DFT results

Calculations on an In atom (bonded to 5 O and 1 H; to 6 O without the defect; 2.36 Å from the defect) at an O vacancy holding two H (charge +2; as one H on metal and a hydroxyl; the missing O was bonded to 3 In and 1 Zn; nearest metals In at 2.0 Å, Zn at 2.3 Å, In at 2.4 Å, In at 2.8 Å and Zn at 2.8 Å) in amorphous mixed oxide of indium, gallium and zinc in the atomic proportions 2:1:3 with DFT (r2SCAN) (remark: such values missed their lab check, which had only other elements; a learned potential made the glass) yield a ¹¹⁵In NMR quadrupolar coupling parameter C_Q of 157 MHz and an asymmetry η_Q of the quadrupole coupling tensor of 0.77.